Simulation summary

Within transition-state theory on HSE06-D3(BJ)//r2SCAN+rVV10 (no better than guessing on published processes), the initial uptake of methylsilane with no inhibitor on bare Si(100), with buckled dimers (p(2×2)) versus amorphous HfO2 with 6.7 OH per nm² (precursor at 10 Pa) (remark: r2SCAN+rVV10 missed its lab check on sticking probabilities; first steps on ideal surfaces, not a film's selectivity; one patch of a glass that a learned potential made; this approach missed its lab check on selectivity; uptake on bare Si may be too low) is found to have a log₁₀ of the uptake rate on bare Si relative to that on HfO₂ (T = 400 °C) of 4.5 and a log₁₀ of the uptake rate on bare Si relative to that on HfO₂ (T = 500 °C) of 3.9.